DFT results

With SCAN, we obtain for CoIrSb2Te2 (space group P21) (remark: doubtful: it includes the strain energy of another functional's geometry) a formation energy of -0.34 eV/atom.
Calculations on Mg2Cd3Se3Te2 (space group R3m) with DFT-PBEsol yield an elastic stiffness coefficient c13 of 31.16 GPa, an elastic stiffness coefficient c33 of 71.70 GPa, an elastic stiffness coefficient c44 of 12.16 GPa, a VRH Poisson's ratio of 0.357, a speed of sound (longitudinal, polycrystalline) of 3.605 km/s and a transverse elastic wave velocity in the polycrystal of 1.701 km/s.